DFT results

Task: estimate the HSE06 hybrid DFT result for Pb2UO2(PO4)2 (P-1).
Answer: calculated least direct gap 3.86 eV, density 6.10 g/cm³ and energy above competing phases -48 meV/atom
Measurements on it find a density of 6.23 g/cm³ (parsonsite).

Task: estimate the r²SCAN+rVV10 result for a (101̄1)-oriented Cs₂Au₃Br surface (P3̄m1, No. 164).
Answer: work function 3.1 eV

Task: estimate the harmonic phonons (r²SCAN+U, with PBEsol+U's Born charges) result for CuAl₂O₄ (I4₁/amd, No. 141).
Answer: lowest optical phonon at Γ (negative if imaginary) by r2SCAN+U 43 cm⁻¹, mean phonon frequency by r2SCAN+U 438 cm⁻¹, zero-point energy by r2SCAN+U 81.4 meV per atom, top of the phonon spectrum by r2SCAN+U 800 cm⁻¹ and harmonic heat capacity per volume at 298 K by r2SCAN+U 3.05 MJ/(m³·K)

Q: What does Boltzmann equation in r²SCAN give for LiMgB₃C₃ (P6₃22, No. 182) (temperature: 300)?
A: The mean lattice thermal conductivity in r2SCAN at 300 K is 33.2 W/(m K), the lattice thermal conductivity in its worst direction at 300 K by the Boltzmann equation in r2SCAN is 11.29 W/(m K), the ratio of the best direction's lattice thermal conductivity to the worst's at 300 K by the Boltzmann equation in r2SCAN is 3.91, the mean width of the phonons, as a share of their frequency, at 300 K by the Boltzmann equation in r2SCAN is 0.82 % and the share of the lattice thermal conductivity that is tunnelling between modes at 300 K by the Boltzmann equation in r2SCAN is 5.72 %.

Task: estimate the r2SCAN meta-GGA result for a (1 0 5)-oriented HfTi₂N₃ surface (Immm, No. 71).
Answer: work function 2.6 eV

Task: estimate the r2SCAN meta-GGA result for α-B₆O.
Answer: highest vibration at Γ, without the longitudinal shift 1155 cm⁻¹, frequency of the strongest Raman line above 50 cm⁻¹ 1155 cm⁻¹, scattering efficiency of the strongest Raman line above 50 cm⁻¹ 282.2 10⁻⁹ per cm and steradian, share of the strongest Raman line in the spectrum's area 44 % and scattering efficiency of all the Raman lines above 50 cm⁻¹, longitudinal ones aside 642.8 10⁻⁹ per cm and steradian

Q: What does r²SCAN+rVV10 give for a (112̄1)-oriented BeTe surface (P6₃mc, No. 186) (remark: may be polar)?
A: The surface energy is 0.7 J/m².

Task: estimate the r2SCAN meta-GGA result for ZnAl2Te4 (I-4).
Answer: magnetic moment 0.0 μB per atom

Q: What does the RPA on the spins' coupling (on r²SCAN+U's orbitals) give for GdBiFe2O6 (Pmc21)?
A: The lead of parallel spins by the RPA is -122 meV per magnetic atom.

Task: estimate the r²SCAN+rVV10 result for RbErMgCl₆ (P312, No. 149).
Answer: density 3.00 g/cm³ and energy above competing phases 22 meV/atom

Task: estimate the r2SCAN meta-GGA result for ordered Hf₀.₂₅Zr₀.₅Ti₀.₂₅Pt (Pm, No. 6).
Answer: formation energy -1.1 eV per atom

Task: estimate the r2SCAN meta-GGA result for Ag₂MgSiTe₄ (I4̄2m, No. 121) (temperature: 300).
Answer: lattice thermal conductivity in its best direction at 300 K by the Boltzmann equation in r2SCAN 1.30 W/(m K), mean lattice thermal conductivity with one isotope of each element at 300 K by the Boltzmann equation in r2SCAN 1.20 W/(m K), share of the heat-carrying phonons' scattering that is by four-phonon collisions at 300 K by the Boltzmann equation in r2SCAN 25.5 %, free path beyond which half of the heat is carried at 300 K by the Boltzmann equation in r2SCAN 28.6 nm, lattice thermal conductivity along a at 300 K by the Boltzmann equation in r2SCAN 1.30 W/(m K) and lattice thermal conductivity along b at 300 K by the Boltzmann equation in r2SCAN 1.30 W/(m K)